Computed values

Compound; Symmetry; Case; Theory; Remark; CBM depth below vacuum [eV]
orthorhombic K2Ag2GeSe4(010) slab; No. 70; 10.2 Å slab; PBEsol; -; 3.71
orthorhombic barium manganese fluoride(010) slab; No. 36; 7.5 Å slab; HSEsol; not the ground state; 1.55
orthorhombic HgZnS2(100) slab; No. 31; 9.8 Å slab; PBEsol; -; 4.54
cubic NaCaCoH6(110) slab; No. 216; 4.9 Å slab; r2SCAN; -; 2.00
rhombohedral boron monoselenide; No. 166; two-dimensional (2D) nanosheet, N = 2 layers; r²SCAN+rVV10; -; 2.83
hexagonal KCuSe(11-20) slab; No. 194; 8.2 Å slab; PBEsol; -; 2.46
Rb2KOCl; Cmcm; (110) surface, 15.8 Å film; r2SCAN; -; 0.81
MgSn4Te5; R-3m; (11-20) surface, 8.8 Å film; revTPSS; -; 3.81
monoclinic FeSeS(010) slab; No. 14; 5.5 Å slab; PBEsol; -; 4.61
monoclinic Cd3S2Se(010) slab; No. 9; 3.6 Å slab; BLYP+D3; -; 3.32
monoclinic HfTiSSe3; No. 6; two-dimensional (2D) nanosheet, N = 2 layers; HISS+SOC; doubtful: this k-mesh is coarse for a metal; 5.27
monoclinic Mo2SSeTe2; No. 8; two-dimensional (2D) nanosheet, N = 4 layers; LDA; doubtful; 4.64
hexagonal tungsten ditelluride; No. 187; two-dimensional (2D) nanosheet, 1 monolayer; r2SCAN; -; 3.66
orthorhombic AlSiP3(001) slab; No. 62; 12.1 Å slab; WC; -; 4.56
triclinic CdAlCl4; No. 2; two-dimensional (2D) nanosheet, 1 monolayer; mBEEF; -; 3.42
RbK3Na2As2; P3m1; (11-20) surface, 13.3 Å film; r²SCAN+rVV10; -; 2.52
tetragonal barium chromate(110) slab; No. 141; 5.6 Å slab; SCAN+rVV10; -; 3.87
monoclinic CaBi2O4(001) slab; No. 12; 6.1 Å slab; PBEsol; -; 3.28
monoclinic SrAgBiSe3(010) slab; No. 11; 6.3 Å slab; LDA; -; 4.06
monoclinic La2YIn3Te6(010) slab; No. 12; 13.3 Å slab; PBEsol; -; 3.15
orthorhombic ZnSnN2; Pna21; (010) surface, 10.1 Å film; r2SCAN; -; 4.93
orthorhombic Sr2Sn(001) slab; No. 62; 10.0 Å slab; SOGGA; -; 2.35
CdHg4Te5; Imm2; (100) surface, 6.9 Å film; r2SCAN; doubtful: the cells may differ in a second way, such as a distortion that only some of them made, so their differences needn't come from the stated change; 3.99
tetragonal In2AlPSb2(100) slab; No. 119; 6.6 Å slab; LDA; -; 4.79